Calculated properties

DFT-HSE06 gives AlCu2Li3S8Si2 in P2_1, monoclinic a volume of 19.1 Å³ per atom.
DFT-HSE06 gives CuInPt2 in P4/mmm, tetragonal a volume of 15.5 Å³ per atom.
DFT-r2SCAN predicts that FeNiP6 in Pn-3, cubic has a volume of 14.4 Å³ per atom.
DFT-PBEsol predicts that Hf2Sc2Si3Ta in Cmcm, orthorhombic has a volume of 17.4 Å³ per atom.